compound  space group  theory  remark  magnetic moment per atom [μB per atom]
PaYO4  Fd-3m  SCAN  -  0.00
TaO5As  Pca21  r2SCAN meta-GGA  -  0.00
La2Bi4Sn6O21  Fdd2  r2SCAN meta-GGA  -  0.00
VTi2ScO6  R-3  r2SCAN meta-GGA  the magnetic order is undecided  0.00
Ni6Pb3As5  P-3m1  r2SCAN meta-GGA  -  0.00
W4MgO12  P1  r2SCAN+U  -  0.00
Hg2Ti2HfC2  R-3m  r2SCAN meta-GGA  -  0.00
Zr3N4 (zirconium(IV) nitride)  P63/m  r2SCAN meta-GGA  -  0.00
Al3Cu2Pd  P-3m1  r2SCAN meta-GGA  -  0.00
CuAlPO4F  P-1  r2SCAN meta-GGA  -  0.00
Cu2AlO5B ludwigite  -  HSE06 hybrid DFT  -  0.00
PtMo2  P21/m  r2SCAN meta-GGA  -  0.00
Cs2Ca2(SO4)3  P213  r2SCAN meta-GGA  -  0.00
MoO3 (molybdenum(VI) oxide)  I-42d  r2SCAN meta-GGA  -  0.00
GeTe (germanium monotelluride)  Pca21  r2SCAN+D4  -  0.00
monoclinic tripotassium sodium diselenate  -  r2SCAN meta-GGA  -  0.00
Al39HfN40  Cm  r2SCAN meta-GGA  the magnetic order is undecided  0.01
Sn4Sr2Te2Se3S  P3m1  r2SCAN+rVV10  -  0.00
Gd2Si2O7 (gadolinium pyrosilicate)  P41212  r2SCAN meta-GGA  the magnetic order is undecided  0.00
RuCoSi2  P21  r2SCAN meta-GGA  the magnetic order is undecided  0.00
InPtLa  P-62m  r2SCAN meta-GGA  -  0.00
Zr3Pt2C2  R-3m  r2SCAN meta-GGA  -  0.00
BaHfN2  P4/nmm  DFT (PBEsol)  -  0.00
CuAu-ordered AgInSe2  P-4m2  r2SCANh  -  0.00